Calculated properties

compound  space group  method  formation energy per atom [eV atom⁻¹]  experiment
InAl2As3  Imm2  r²SCAN+rVV10  -0.52  -
ScIn2Se2  R-3m, #166  r²SCAN+rVV10  -1.01  -
Ca3PbS4  R-3m, #166  HSE  -1.87  -
indium sulfide (In2S3)  R3m, #160  rev-vdW-DF2  -0.59  In2S3 (I41/amd): formation enthalpy = -355.8 kJ/mol (298 K)
TmRh4Al  I4/mmm  r²SCAN  -0.78  -
Ag5AsS4Cl2  Amm2, #38  r²SCAN+rVV10  -0.33  -
ordered Sr0.5Ca0.5TiO3  R3, #146  r²SCAN  -3.44  -
Li2ThBr6  P-31m, #162  r²SCAN+rVV10  -1.83  -
Sr10V6O25  P-6  r²SCAN  -3.10  -
LaPtGe3  I4mm  r²SCAN  -0.80  -
ordered Mg0.5Zn1.5TiO4  C2/m, #12  r²SCAN  -2.56  -
RbLiNiF6  F-43m, #216  r²SCAN+U  -2.30  -
ZrPtP  P63/mmc, #194  GGA-PBEsol  -1.14  -
NaYCS  C2/m, #12  r²SCAN+rVV10  -1.18  -
AgRhS2  R3m, #160  r²SCAN  -0.43  -
Sc2AlN  P63/mmc, #194  r²SCAN+rVV10  -1.28  -